Computed values

Task: estimate the r²SCAN result for the (20-1) surface of CaGe(PO4)2 (C2/c) (ending in half a plane of CaO2 over 2 O, P, GeO2, P, 2 O, CaO2 and 2 O).
Answer: mean E_surf 0.87 J/m², energy of occupied surface states above the valence band maximum 0.82 eV, onset of empty surface states below the bulk CB edge 1.04 eV and mean tensile surface stress τ (in-plane average) 1.1 N/m